First-principles data

Task: estimate the r2SCAN result for the (110) surface of Zr3Ti2Zn [P4/mmm] (6.4 Å film).
Answer: surface energy 1.63 J m-2

Task: estimate the MS-B86bl result for the (100) surface of Ru3Ir [Pmmn] (6.4 Å film).
Answer: surface energy 2.84 J m-2

Task: estimate the optB88-vdW result for the (001) face of Sr₄RhAg [C2/c] (film thickness 11.5 Å) (remark: doubtful: it includes the strain energy of another functional's geometry).
Answer: surface energy 0.80 J m-2

Q: What does CHGNet 0.3.0 (machine-learned potential) give for the (110) surface of DyPtSb [F-43m] (4.6 Å film)?
A: The surface energy is 0.50 J m-2.